According to r²SCAN+D3(BJ), arsenic substituting for sulfur (site 4 of 7) in NbW$_3$S$_7$Se (Cm) (substituted fraction x = 1/14) has an a-axis length of 25.44 Å, a cell parameter along the b axis of 3.230 Å, a c-axis lattice parameter of 5.598 Å, a ⟨d$_{NN}$⟩ (dopant site, 3-fold coordination) of 2.557 Å and a volume change per atom of 0.758 %. According to HISS, ordered Ta$_{0.75}$Nb$_{0.25}$S$_2$ (Immm) has a computed band gap E$_g$ of 0.0 eV. At the PBEsol level, Ta2WCo12 (I4/m) shows a total magnetic moment per atom of 0.7 μ_B/atom. According to PBEsol, ordered Sn$_{0.5}$Ge$_{0.5}$ (Cm) has a ΔH$_f$ of 0.1 eV/atom. At the r2SCAN level, Cu substituting for Mn in MnFe2Pd4Ni5 (P4/mmm) (1 in 4) shows a density of electronic states g(E) within roughly 0.4 eV on either side of the Fermi level of 0.631 states/eV per atom, a spin polarization ratio near the Fermi energy of -51.83 %, a total spin magnetic moment of the cell of 55.59 μ_B and a max. atomic spin moment m$_s$ of 3.642 μ_B. At the SOGGA level, a (110)-oriented film of SrFeN$_2$ (thickness ≈ 9 Å, indices referred to the ordered cell, As substituted for the outermost N) shows a density of electronic states g(E) within roughly 0.2 eV on either side of the Fermi level of 0.559 states/eV per atom. According to MACE-MPA-0 (machine-learned potential), neutral cobalt on the tungsten site in WCo$_2$Ga (P4/mmm) (32-atom supercell, referenced to the pure elements) has a ΔE$_f$ of 0.4 eV. According to PBEsol, ScVO$_3$ (Pnma) has a total magnetic moment per atom of 0.4 μ_B/atom. At the SCAN+rVV10 level, Ga2AlAs2Sb (Pm) shows a computed widest gap in the density of states around E$_F$ of 0.459 eV and a computed gap between the highest occupied and lowest unoccupied levels of 0.459 eV. At the PBE0+SOC level, S substituting for O (site 2 of 6) in Ca4LaB3O10 (Cm) (5% S) shows a computed widest gap in the density of states around E$_F$ of 6.442 eV and a computed gap between the highest occupied and lowest unoccupied levels of 6.442 eV. At the r2SCAN level, a neutral Cd vacancy in CdGa2Se2Te2 (C2) (35-atom cell) shows a mean radial displacement of the defect's first coordination shell (positive outward) of -0.269 Å and a max. displacement of host atoms of 0.499 Å. According to r2SCAN, InAl2P2As (Imm2) has an atomic volume of 23 Å³/atom.